Computed values

According to r2SCAN molecular dynamics, the recoil ejection of HfF from the surface of reconstructed clean monoclinic HfO2(001) after O → 2 F replacement at a density of 11.4 per nm² (collective outward surface-normal recoil of 22.13 eV on HfF with its co-shared ligands, 3 Hf-O, 3 Hf-F and 1 F-Hf substrate bonds, Hf 1.41 Å below the highest atom, 1.06 nm² cell, 0 K, one trajectory, ejecta = kicked atoms and ligands that came along, less those that separated) (remark: may be off, as the trajectory didn't conserve energy well) has a kinetic energy of the departing fragment along the normal (at 12.87 fs) of 19.25 eV, a kinetic energy of the departing fragment along the normal (at 23.47 fs) of 15.69 eV, a kinetic energy of the departing fragment along the normal (at 37.64 fs) of 12.16 eV, a kinetic energy of the departing fragment along the normal (at 53.61 fs) of 8.75 eV, a kinetic energy of the departing fragment along the normal (at 71.78 fs) of 6.05 eV and a kinetic energy of the departing fragment along the normal (at 92.08 fs) of 4.97 eV.